Calculated properties

## orthorhombic HfNbMo₂C₄ [Cmmm]
HSE06 hybrid DFT results
remark: doubtful: it includes the strain energy of another functional's geometry
formation energy: -0.33 eV per atom

## Ti4Nb3MoN4 [I4mm]
HSEsol results
electronic density of states near the Fermi level (within about 0.4 eV): 0.361 states/eV per atom